Computed values

Task: estimate the B3LYP-D4/C-PCM with no outer waters result for [Cu(C2H7O7P2)(H2O)4]+ in water (octahedral, doublet, ligand bound by 1 alcohol OH and 1 phosphoryl O, protonated at coordinated alcohol O and phosphoryl O ×3; ligand, in any protonation state: 1-hydroxyethane-1,1-diphosphonate).
Answer: highest harmonic wavenumber 3839 cm-1

Task: estimate the HSE06 result for As1 Pb2 Pd3 in Cmc21, #36 (r2SCAN structure, axes c < b < a).
Answer: mean Fermi velocity 7.50 ×10⁵ m/s

Task: estimate the r2SCAN result for a P-on-C substitution complexed with a F-on-C substitution in 4H-SiC (4H polytype, charge 0, on the C site with 4 Si at 1.89 Å).
Answer: Bader charge of C (one atom 2.8 Å from the defect's centre) -2.72 e, Bader charge of Si (one atom 2.8 Å from the defect's centre) 2.66 e, Bader charge of C (one atom 3.2 Å from the defect's centre) -2.76 e, Bader charge of Si (one atom 3.3 Å from the defect's centre) 2.02 e, Bader charge of Si (one atom 3.6 Å from the defect's centre) 2.64 e and Bader charge of C (one atom 3.8 Å from the defect's centre) -2.76 e

Q: What does rev-vdW-DF2 give for the reaction MoH2Cp2* → MoHCp2* + H* on Mo(321) (remark: the barrier may be too low, as DFT didn't follow the whole path; it probably has a faster way to split)?
A: The Mo-H distance in the transition state (breaking bond) is 2.17 Å, the magnitude of the transition state's imaginary frequency (rigid slab) is 456 cm-1, the net Bader charge on the adsorbate in the transition state is -1.66 e and the zero-point correction to the forward barrier is -0.11 eV.

Q: What does r2SCAN+rVV10//rev-vdW-DF2 give for the surface reaction WOCl4_ads → WOCl3_ads + Cl_ads on single-crystal W(110) (remark: this method puts whole depositions too far uphill)?
A: The reaction energy (each species adsorbed separately) is -1.28 eV.

Q: What does optB88-vdW//rev-vdW-DF2 give for COOH adsorbed on the (0001) face of ruthenium with an existing adlayer of 1.9 EtCp/nm² (1.59 nm² cell) (remark: the same calculation in rev-vdW-DF2 missed its lab check on clean surfaces; the clean surface's cell may differ in width)?
A: The change in adsorption energy from the clean surface (positive if weaker) is -0.03 eV.

Task: estimate the PBEsol on HSE06 geometries result for the H interstitial complexed with the H interstitial in ferroelectric orthorhombic HfO2 (charge +1, spin 1/2, about C1 symmetry, nucleus: Hf with 7 O at 2.13 to 2.21 Å and 1 H at 2.45 Å, 2.59 Å from the atom with the most spin) (remark: hardly checked against measurements for such a metal; this charge is never the stable one; the electron may be partly the host's own; the orbital term is left out, and may be large; the isotropic part lacks core polarization).
Answer: isotropic ¹⁷⁷Hf hyperfine coupling a 3.16 MHz and axial ¹⁷⁷Hf hyperfine coupling b (A∥ = a + 2b) 9.97 MHz

Q: What does CCSD(T)//ωB97M-V give for the gas-phase reaction SiI(CH3)3 → Si(CH2)(CH3)2 + HI (remark: the same calculation in ωB97M-V missed its lab check on main-group barriers; the saddle lies below the separated products)?
A: The activation enthalpy at 298 K (one step) is 292.1 kJ/mol.

Q: What does rev-vdW-DF2//r2SCAN+rVV10 give for the reaction GeCl2(g) → GeCl2* (addition to dangling bonds; the Ge atom bridges the two sites) at two neighbouring rebonded atoms at a step's foot (bare Si and bare Si) on otherwise H-covered Si(001)-2×1 with rebonded SB steps (4.73 nm² cell) (remark: not checked against measurements; other bonds change too)?
A: The reaction energy (from the separated reactants to the product) is -2.08 eV.

Q: What does r2SCAN+rVV10 give for scandium-doped Hf0.5Zr0.5O2 in the polar Pca2_1 phase, Sc on 6.25% of cation sites with compensating V_O on 1.56% of O sites (clamped to the polar phase's (001) plane at +1% biaxial strain, in its own lowest orientation, one quasi-random Hf15Zr15Sc2O63 cell) (remark: not checked against measurements)?
A: The energy relative to the polar Pca21 film is -5.6 meV per formula unit.

Task: estimate the HSE06 on r2SCAN geometries result for an O atom (bonded to 3 In and 1 Ga; 3.05 Å from the defect) at an O vacancy (charge +2; the missing O was bonded to 1 In, 1 Ga and 1 Zn; nearest metals Zn at 2.2 Å, Ga at 2.5 Å, In at 2.7 Å, Ga at 3.2 Å and In at 3.4 Å) in a-InGaZnO4 (cooling rate 3 K/ps) (remark: such values missed their lab check; a learned potential made the glass).
Answer: quadrupole coupling C_Q of ¹⁷O -2.69 MHz

Q: What does r2SCAN give for an In atom (bonded to 6 O; 3.55 Å from the defect) at interstitial H (charge +1; as a hydroxyl; nearest metals In at 2.7 Å, In at 2.8 Å, In at 2.8 Å, Ga at 3.0 Å and In at 3.2 Å) in indium gallium oxide (amorphous, 3 In per 1 Ga) (remark: such values missed their lab check, which had only other elements; a learned potential made the glass; includes a lasting rearrangement of the glass)?
A: The quadrupole coupling C_Q of ¹¹⁵In is -141 MHz and the field-gradient asymmetry η is 0.32.